DFT results

| Crystal | Symmetry | Case | Theory | Remark | ⁹¹Zr Fermi contact term A_iso [MHz] |
|---|---|---|---|---|---|
| monoclinic ZrO2 | #14 | carbon-germanium pair (C_O–Ge_Zr), charge +1, spin 1/2, on the O site with 4 Zr at a mean 2.21 Å, about C1 symmetry, nucleus: Zr with 7 O at 2.02 to 2.33 Å, 3.24 Å from the atom with the most spin | DD-PBE0 on HSE06 geometries | this charge is never the stable one; the isotropic part is numerically unsure by about 3 MHz; the isotropic part lacks core polarization | -8.10 |
| HfZrO4 | Pc | F on O's site next to Y on Zr's site, polar orthorhombic phase, Hf and Zr in alternate (001) planes, charge -1, spin 1/2, on the O site with 1 Hf and 2 Zr at a mean 2.11 Å, about C1 symmetry, nucleus: Zr with 7 O at 2.07 to 2.22 Å, 3.33 Å from the atom with the most spin | DD-PBE0 on HSE06 geometries | hardly checked against measurements for such a metal; this charge is never the stable one; much of the isotropic part may be the PAW potential's error; the isotropic part is numerically unsure by about 3 MHz; the orbital term is left out, and may be large; the isotropic part lacks core polarization | 20.2 |